Calculated properties

Q: What does r2SCAN+rVV10 give for a rearranged form of bare β-Ga2O3(010), after adsorbing 2.9 HBr per nm² (1.37 nm² cell) (remark: from a provisional projection)?
A: The mean Br-Ga ICOHP for added bromine bonded to 1 Ga is -6.70 eV and the ICOBI bond index of the Br–Ga bonds, averaged over added Br with Ga coordination number 1 is 0.95.